Calculations on interstitial hydrogen near the interface between amorphous HfO2 and the underlying amorphous SiO2 (on the a-HfO2 side, 0.8 Å from interface 1, bonds: 1 O at charge +1, 2 Hf at charge -1) with HSE06 hybrid DFT (remark: one site in one model; the H stays a proton, with its electrons on the stack's own atoms) yield a net spin moment (charge state 0) of 1 μB, a length of the H atom's shortest bond, to O (charge state 0) of 0.995 Å, an intrinsic atomic orbital (IAO) charge of the H atom (charge state 0) of 0.38 e and a largest Hirshfeld spin of one atom, on Hf (charge state 0) of 0.45 μB.
Calculations on the etch step (*Ge)(*GeH)2GeCl + Cl(g) → (*GeH)2GeCl2 + *Ge• (Cl• breaking the Ge-Ge back bond) on Ge(110) with one H bonded to every outermost Ge atom (surface unit cell of 1.36 nm²) with rev-vdW-DF2//r2SCAN+rVV10 (remark: not checked against measurements; without the halogen atom's spin-orbit coupling) yield a reaction energy (from the separated reactants to the product) of -1.73 eV.
With r2SCAN+rVV10, we obtain for a 6-layer MoS2 film with layer sequence AbA CaC AbA BcB CaC AbA (stacking sequence read from the bottom up, capital letters denote anions) (remark: not checked against measurements) a mean electrostatic potential at layer 5's atoms minus layer 4's (from the bottom) of -56.5 mV, an electron transfer upward from layer 4 to layer 5 of 1.76 ×10¹² cm⁻², a mean electrostatic potential at layer 6's atoms minus layer 5's (from the bottom) of -62.3 mV and an electron transfer upward from layer 5 to layer 6 of 1.77 ×10¹² cm⁻².
With rev-vdW-DF2, we obtain for Si2Cl6 adsorbed on the CO-precovered Si-terminated NiSi2(111) surface (5.2 CO/nm²) (1.15 nm² surface supercell) a longest Cl-Si bond length within the adsorbate of 2.06 Å and a Si-Si bond length within the adsorbate of 2.34 Å.
Calculations on a surface Si atom (bonded to O and 2 Si, and to Cl of the adsorbate; 1.5 Å below the adsorbate-free surface's top heavy atom) beside reacted SnCl4 (split into Cl3Sn (on Si) and Cl (on Si)) on Si(100)(2×1) with 0.5 ML OH and 0.5 ML H paired on each dimer, with OH confined to one side of the row (adsorbed at a surface density of 0.85 × 10¹⁴ per cm²) with HSE06 ΔSCF on r2SCAN+rVV10 geometries (remark: its lab check passed, but had no case like this; the surface is metastable, as it has a lower form; other products may be lower) yield a core-level Si 2p3/2 binding energy (from the vacuum level of the adsorbate-free surface, calibrated to one measured line) of 105.46 eV and a core-level Si 2p3/2 binding-energy shift (relative to the substrate's own line) of 1.78 eV.
Calculations on a Mg monomer on bare InAs(110) with r2SCAN+rVV10 (remark: this method missed its lab check on metal adatoms; one such structure, met by chance) yield an adsorption energy from the free atom, once it has entered or rearranged the surface of -1.959 eV.
With HISS, we obtain for the vacancy-phosphorus pair (V_{Ga}–P_{N}) in wurtzite GaN (total magnetic moment 0 μB for q = -1 and 1 μB for q = -2) (remark: the same atoms are lower as another defect; a lower electronic state was found; other motions may carry the capture; such barriers missed their lab check, and real ones can be far lower) a Marcus capture barrier (hole capture at charge -2) of 0.34 eV.
Calculations on the band of the Mo-C stretch of CH2 bonded to C and Mo (one mode per cell) at the reacting site after the step O-MoCl4* + AlEt3 → O-MoEtCl3* + AlEt2Cl (earlier: MoCl5 binds at O-H and loses Cl as HCl) on α-cristobalite SiO2(101) with a single-silanol density of 4.9 nm⁻² (1.6 nm² supercell) with r2SCAN+rVV10 (remark: not checked against measurements; the product may have lower forms) yield an infrared intensity (per cell, field normal to the surface) of 3.9 km/mol.